Computed values

NbSi2W in #166 by r2SCAN meta-GGA → electronic density of states near the Fermi level (within about 0.2 eV) 0.693 states/eV per atom, average band velocity magnitude at E_F 5.026 10⁵ m/s